First-principles data

[rVV10] AsSe2 in #5, 2D form, 2-layer stack: CBM effective mass = 0.38 m0
[PBEsol+D3(BJ)] Sn2SiGe3Se12 in #1: CBM effective mass = 0.34 m0
[r2SCAN+D3(BJ)] ZrTiS4 in P2/m, sheet, 1 layer (remark: doubtful): CBM effective mass = 0.50 m0
[DFT-PBEsol] Zn2CdSTe2 in #44: CBM effective mass = 0.09 m0
[N12] ZnCaSiGeN4 in #82: CBM effective mass = 0.30 m0
[DFT-r2SCAN] Ga4PAs2Sb in I-4: CBM effective mass = 0.06 m0
[DFT-r2SCAN] InSbO3 in R-3, sheet, 3 layers: CBM effective mass = 1.91 m0
[r2SCAN+D3(BJ)-ATM] KClF2 in #166: CBM effective mass = 1.35 m0